crystal	space group	case	functional	remark	result
GaP	-	Y–vacancy defect pair (Y_Ga–Va_Ga), in the lowest form on its migration path	DFT (PBEsol)	not checked against measurements	relaxation volume (charge -3, Fermi level at the valence band top) -4.4 Å³; relaxation volume (charge -3, Fermi level at the conduction band bottom) 5.8 Å³
alpha-quartz SiO₂	-	Al–K defect pair (Al_Si–Kᵢ), in its lowest form at each charge	r2SCAN meta-GGA	depends on the cell's size; not checked against measurements	relaxation volume (charge +1, Fermi level at the valence band top) 42.3 Å³; relaxation volume (charge +1, Fermi level at the conduction band bottom) 57.2 Å³
diamond-cubic Ge	Fd-3m	In on Ge's site next to S on Ge's site, in its lowest form at each charge	HSE06 hybrid DFT	-	relaxation volume (charge +1, Fermi level at the valence band top) 11.1 Å³; relaxation volume (charge +1, Fermi level at the conduction band bottom) 19.2 Å³; slope of the formation energy with tensile biaxial strain in the (001) plane (charge +1, Fermi level at the valence band top) -65 meV/%; slope of the formation energy with tensile strain under uniaxial stress along [110] (charge +1, Fermi level at the valence band top, minimum over orientations) -36 meV/%; slope of the formation energy with tensile strain under uniaxial stress along [110] (charge +1, Fermi level at the valence band top, maximum over orientations) -28 meV/%
β-Ga2O3	C2/m	Hf on Ga's site next to a vacancy of Ga, in its lowest form at each charge	HSE06 hybrid DFT	not checked against measurements	relaxation volume (charge -2, Fermi level at the valence band top) 9.3 Å³; relaxation volume (charge -2, Fermi level at the conduction band bottom) -5.5 Å³; slope of the formation energy with tensile biaxial strain in the (001) plane (charge -2, Fermi level at the valence band top) -57 meV/%; slope of the formation energy with tensile strain under uniaxial stress along [100] (charge -2, Fermi level at the valence band top) -87 meV/%
monoclinic ZrO2	P21/c	Ca on Zr's site next to a vacancy of O, in its lowest form at each charge	r2SCAN meta-GGA	not checked against measurements	relaxation volume (charge -2, Fermi level at the valence band top) 8.0 Å³; relaxation volume (charge -2, Fermi level at the conduction band bottom) 7.7 Å³; slope of the formation energy with tensile biaxial strain in the (001) plane (charge -2, Fermi level at the valence band top) -137 meV/%; slope of the formation energy with tensile strain under uniaxial stress along [100] (charge -2, Fermi level at the valence band top) -106 meV/%
rhombohedral LaAlO₃	No. 167	N–N defect pair (N_O–N_O), in its lowest form at each charge	DD-r²SCAN	rough, as the host's stress is far from linear; not checked against measurements	relaxation volume (charge +3, Fermi level at the valence band top) 14.4 Å³; relaxation volume (charge +3, Fermi level at the conduction band bottom) 10.4 Å³